Computed values

Calculations on the Ta-Pt compound TaPt2 [Pnma] with EAM (force field) (remark: doubtful: it relaxed to a cell whose proportions differ from the given one's by over 8%; without LO-TO splitting) yield a top optical phonon of 154 cm⁻¹. Calculations on Ag2InBS4 [I-4] with DFT (PBEsol) (remark: without LO-TO splitting) yield a top optical phonon of 606 cm⁻¹.